Calculated properties

L10 PtZn (P4/mmm), (001) in-plane biaxial strain of +2%, no out-of-plane cell relaxation by PBE → calculated band gap 0.00 eV
SnGeSi2O8 (Imm2) by LDA → hole conductivity effective mass (directional harmonic mean) 1.316 m₀
ScLaInAlO6 (R3) by SevenNet-l3i5 (machine-learned potential) → elastic tensor component C44 67.77 GPa, ν_VRH 0.294, polycrystalline longitudinal sound velocity 6.503 km s⁻¹, transverse sound velocity vt of the polycrystalline aggregate 3.514 km s⁻¹, ΘD (elastic) 508.4 K
SnPtS4 (P2/m) by LDA (remark: without LO-TO splitting) → highest optical phonon frequency at Γ 343 cm⁻¹
NaGeNO (Pca2_1), sheared by +4.5% between the [001] and [010] axes by PBEsol (remark: doubtful) → minimum distance from Ge to its nearest neighbors 1.750 Å
ordered Hf0.25Ti0.75O2 (Cm) by GFN1-xTB (tight binding) → volume 11.2 Å3/atom
HfWO5 (Pmn21), -3.6% uniaxial strain along [100] by RPBE → calculated band gap 1.03 eV
KSr2AsCl2 (P-6m2) by MACE-MPA-0 (machine-learned potential) → elastic tensor component C44 7.93 GPa, ν_VRH 0.284, polycrystalline longitudinal sound velocity 3.462 km s⁻¹, transverse sound velocity vt of the polycrystalline aggregate 1.901 km s⁻¹, ΘD (elastic) 198.3 K
lead nickel tungstate (Pb2NiWO6) (I4/m) by MACE-MPA-0 (machine-learned potential) → volume 13.1 Å3/atom
Hf5Al2C3 (R-3m), at 12 GPa by PBE → volume 14.8 Å3/atom
SrAl2SnO6 (I-42m) by r2SCAN → hole conductivity effective mass (directional harmonic mean) 1.271 m₀
W2TeO9 (P4/mmm), ε_biax = +1% in the (001) plane by r2SCAN → a-axis lattice constant 3.829 Å, c lattice constant 11.34 Å, volumetric mass density 6.383 g/cm3, ⟨dNN⟩ 1.901 Å, minimum distance from Te to its nearest neighbors 1.879 Å, maximum first-shell Te–neighbour separation r_max 1.915 Å